Calculated properties

| Compound | Space group | System | Theory | Remark | Result |
|---|---|---|---|---|---|
| β-trisilicon tetranitride | - | chromium-for-silicon substitution (CrSi), charge 0, spin 1, about Cs symmetry, nucleus: Si with 4 N at 1.73 to 1.74 Å, 3.12 Å from the atom with the most spin, mean of 2 alike | PBEsol on HSE06 geometries | - | Voronoi atomic spin population ρ 0.009 electrons |
| Si2N2O | Cmc21 | Cu on Si's site, charge +1, spin 2, about C1 symmetry, nucleus: Si with 1 O at 1.61 Å and 3 N at 1.71 to 1.74 Å, 3.15 Å from the atom with the most spin, mean of 2 alike | r²SCAN on HSE06 geometries | - | Voronoi atomic spin population ρ 0.000 electrons |
| alpha-quartz SiO2 | P3221 | Al on Si's site next to interstitial H, charge +1, spin 1/2, about C1 symmetry, nucleus: Si with 4 O at 1.59 to 1.67 Å, 1.67 Å from the atom with the most spin | PBEsol on HSE06 geometries | HSE06, which gave the structure, may spread the hole too far | Voronoi atomic spin population ρ -0.007 electrons |
| wurtzite GaN | P63mc | vacancy of Ga next to interstitial F, charge -1, spin 1/2, about C1 symmetry, nucleus: Ga with 4 N at 1.93 to 1.95 Å, 1.93 Å from the atom with the most spin | HSE06 | - | Voronoi atomic spin population ρ -0.003 electrons; PAW-sphere s spin population of the atom -0.005 electrons; p-orbital spin population in the atom's PAW sphere -0.011 electrons; d-orbital spin population in the atom's PAW sphere 0.010 electrons |